DFT results

| Crystal | Space group | Case | Functional | Remark | Result |
|---|---|---|---|---|---|
| zirconium nitride (ZrN) | Fm-3m, no. 225 | Hf dissolved, Δμi ≤ 0 and vacancy E_f ≥ 0 as the only bounds on the rich limits, no limits from other compounds | optB86b-vdW on r²SCAN geometries | the same calculation in r2SCAN missed its lab check | equilibrium Ea for Zr-vacancy-assisted diffusion from the ground-state site, Zr-rich 7.35 eV; equilibrium activation energy for diffusion by the Zr vacancy mechanism, relative to its most stable site (N-rich limit) 4.53 eV |
| zirconium carbide (ZrC) | Fm-3m, no. 225 | Cd dissolved, Δμi ≤ 0 and vacancy E_f ≥ 0 as the only bounds on the rich limits, no limits from other compounds | optB86b-vdW on r²SCAN geometries | the same calculation in r2SCAN missed its lab check; this route is in doubt | equilibrium Ea for Zr-vacancy-assisted diffusion from the ground-state site, Zr-rich 11.78 eV; equilibrium activation energy for diffusion by the Zr vacancy mechanism, relative to its most stable site (C-rich limit) 8.27 eV |